crystal	symmetry	case	functional	theoretical band gap [eV]	experiment
KLi2P	Pmmn	-	HSEsol	1.7	-
Ta2O5	C2/m	+2% biaxial strain parallel to (100), zero out-of-plane strain	HISS+SOC	5.4	unstrained Ta2O5 (orthorhombic): band gap = 4.1 eV
InGaPAs	P3m1	+0.8% biaxial strain in the (10-10) plane	HSE06	0.7	-
KCdSbCl6	P312	ε_biax = -1% in the (0001) plane	HSE06	4.3	-
Ga2SiTe	I-42d	-1% [001] uniaxial strain	TPSSh	1.4	-
Ta2Ru3Al	Cmmm	-	HSE06	0.0	-
SrNiRuGe2	I-4m2	ε_biax = +3% in the (001) plane	HSE06	0.0	-
KNa2AuSe2	Pnnm	-	LDA	2.3	-
O	P42/mnm	-	HSE06+D3(BJ)	4.2	-
Al5P2AsBi2	I-4m2	fixed Al5P2AsSb2 cell	HSE06	0.9	-
Mg4Cd2TeSe5	P1	+2% uniaxial strain along [001], other dimensions held	TPSSh	2.5	-
CaNiGeSi2	I4mm	-	HISS	0.0	-
Lu5InWO12	P1	-	HSE06	4.3	-
FrAu3S2	P-3m1	fixed FrAg3S2 cell	HSE06	2.4	-
LiAgZnSiSe4	I-4	-	HISS+SOC	2.6	-
PdNiO2	R-3m	ε_biax = -1% in the (0001) plane	PBEsol	0.0	-